We ran r2SCAN on an In atom (bonded to 4 O; to 5 O without the defect; 2.29 Å from the defect) at an O vacancy (charge 0; the missing O was bonded to 2 In and 1 Ga; nearest metals Ga at 1.4 Å, In at 1.7 Å, In at 2.3 Å, Ga at 3.3 Å and Zn at 3.8 Å) in a-InGaZnO$_4$ (low density, 4.75 g/cc) (remark: not checked against measurements; a learned potential made the glass; with the core hole its sign may differ) and found that its initial-state In 1s binding-energy shift (relative to its element's mean in the defect-free film) is 0.37 eV and its initial-state In 1s binding-energy shift (relative to the same atom without the defect) is 0.50 eV.